At the DFT-r2SCAN level, TaNb2B4 in Immm shows a reflectivity at 589 nm of 50.74 %, a n at 589 nm of 3.034, an optical extinction coefficient at a wavelength of 589 nm of 2.892, a n at 193 nm of 2.086 and an optical extinction coefficient at a wavelength of 193 nm of 2.096.

At the r2SCAN+rVV10 level, O3 Se8 Te1 in C2, no. 5 shows a reflectivity at 589 nm of 33.89 %, a n at 589 nm of 3.662, an optical extinction coefficient at a wavelength of 589 nm of 0.650, a n at 193 nm of 1.535 and an optical extinction coefficient at a wavelength of 193 nm of 1.046.

At the DFT-r2SCAN level, Mo3 W1 in Fm3̄m, no. 225 (remark: doubtful: two programs disagree under PBEsol) shows a reflectivity at 589 nm of 55.69 %, a n at 589 nm of 4.031, an optical extinction coefficient at a wavelength of 589 nm of 3.328 and an optical extinction coefficient at a wavelength of 193 nm of 3.274.

At the DFT-PBEsol level, N1 P1 Si2 in P2/m, no. 10 shows a reflectivity at 589 nm of 35.47 %, a n at 589 nm of 3.744, an optical extinction coefficient at a wavelength of 589 nm of 0.838, a n at 193 nm of 1.997 and an optical extinction coefficient at a wavelength of 193 nm of 2.293.